According to DFT (PBEsol), P substituting for S (site 3 of 4) in Mg3Zn3S4Se2 (space group P3m1) (25% P) has a calculated widest gap near the Fermi level of 1.150 eV and a calculated gap between filled and empty levels of 0.000 eV.